{"formula": "ScZnAlO4", "sg": "R3m", "xc": "PET-MAD-S 1.6 (machine-learned potential)", "volume [Å³/atom]": 11.3}
{"formula": "In2AlGaN2As2", "sg": "Fmm2", "xc": "MACE-MPA-0 (machine-learned potential)", "remark": "doubtful: it relaxed to a cell whose proportions differ from the given one's by over 8%", "volume [Å³/atom]": 18.6}
{"formula": "Pt2Cu3Al5", "sg": "P4/mmm", "case": "-1.5% biaxial strain in the (001) plane", "xc": "LDA", "theoretical band gap [eV]": 0.00}
{"formula": "ordered Cd0.5Zn0.5O", "sg": "P3m1", "case": "at 5 GPa", "xc": "PET-OMat-S+D3(BJ) (machine-learned potential)", "remark": "without LO-TO splitting", "highest zone-center phonon [cm-1]": 565}
{"formula": "Ti2VCN2", "sg": "C2/m", "case": "C2/m order", "xc": "r²SCAN", "remark": "doubtful: it includes the strain energy of another functional's geometry", "energy relative to the Immm order [meV/atom]": -5.057}
{"formula": "ordered WS1.5Se0.5", "sg": "P3m1", "xc": "PBE+D3(BJ)", "volume [Å³/atom]": 18.0}
{"formula": "ordered Sn0.1Si0.9", "sg": "I-4m2", "xc": "GGA-PBE", "density [g/cm³]": 2.832, "mean distance to the nearest neighbour [Å]": 2.401, "lattice constant a [Å]": 3.943, "lattice constant c [Å]": 28.02, "mean distance from the Sn site to its 4 nearest neighbours [Å]": 2.559}
{"formula": "ordered Hf0.6Zr0.4Se2", "sg": "P-3m1", "xc": "MACE-MPA-0+D3(BJ) (machine-learned potential)", "lowest optical phonon at the zone centre (negative if imaginary) [cm⁻¹]": 12.85}
{"formula": "Sn3Sb2Te6", "sg": "C2/m", "case": "+1% biaxial strain in the (010) plane", "xc": "GGA-PBEsol", "lattice constant a [Å]": 13.85, "lattice constant b [Å]": 6.162, "lattice constant c [Å]": 8.714, "density [g/cm³]": 6.395, "mean distance to the nearest neighbour [Å]": 3.052, "shortest distance from Te to its first shell of neighbours [Å]": 3.015}
{"formula": "TiCoNi2Ge4", "sg": "Pm", "xc": "GGA-PBEsol", "density of states within about 0.2 eV of the Fermi level [states/eV per atom]": 0.663}
{"formula": "CdHg5S6", "sg": "Pm", "case": "-2.25% biaxial strain in the (001) plane", "xc": "Stillinger-Weber (force field)", "energy relative to the unstrained cell [meV/atom]": 9.591, "mean in-plane stress, positive in tension [GPa]": -2.773}
{"formula": "LaYTi2O6", "sg": "I-42m", "xc": "GGA-PBEsol", "density of states within about 0.2 eV of the Fermi level [states/eV per atom]": 0.528}
{"formula": "Mg2Cu5", "sg": "I4/mmm", "case": "-1.5% biaxial strain in the (001) plane", "xc": "PET-MAD-S 1.6 (machine-learned potential)", "volume [Å³/atom]": 13.4}
{"formula": "Mg2GeZnO4", "sg": "P4mm", "xc": "AM05", "electron effective mass [m_e]": 0.42}
{"formula": "CdZrO3", "sg": "R3c", "case": "-1.5% uniaxial strain along [1-100]", "xc": "GGA-PBEsol", "electron effective mass [m_e]": 0.41}
{"formula": "Fe2CoNi2", "sg": "I4mm", "xc": "GGA-PBEsol", "remark": "doubtful", "formation energy [eV/atom]": 0.02}